DFT results

Calculations on monoclinic VTaO₄ [P2₁/c] with r2SCAN+U yield a r.m.s. amplitude of vibration of tantalum parallel to the a axis at 298 K of 0.061 Å, an RMS atomic displacement (Ta, b axis, 298 K) of 0.061 Å, a 298 K rms displacement ⟨u_c²⟩^(1/2) of tantalum atoms of 0.061 Å, a r.m.s. amplitude of vibration of vanadium parallel to the a axis at 298 K of 0.059 Å, an RMS atomic displacement (V, b axis, 298 K) of 0.064 Å and a 298 K rms displacement ⟨u_c²⟩^(1/2) of vanadium atoms of 0.064 Å.